First-principles data

We ran r²SCAN+rVV10 on O-deficient, La-doped monoclinic ZrO2 (P21/c), 6.25% of cation sites holding La and 1.56% of O sites empty for charge neutrality (clamped to the polar phase's (111) plane at +3% biaxial strain, in its own lowest orientation, one quasi-random Zr30La2O63 cell) and found that its mean Born charge of lanthanum is 4.34 e, its mean Born charge of zirconium is 5.29 e and its mean Born charge of oxygen is -2.66 e.